{"compound": "a (111) superlattice of rock-salt MgO and ZnO", "system": "2 and 1 cation planes in turn, stress-free", "method": "HSE06 on r²SCAN+rVV10 geometries", "remark": "not checked against measurements", "energy relative to 0.667 rock-salt MgO + 0.333 wurtzite ZnO [meV per formula unit]": 87.2}